- Mg3N4SiSr (I41/a): revTPSS formation energy per atom -1.06 eV atom⁻¹